Compound & Space group & Functional & Formation energy from the elements [eV/atom] \\
\hline
AgSeF$_{6}$ & Fm-3m & r2SCAN meta-GGA & -1.6 \\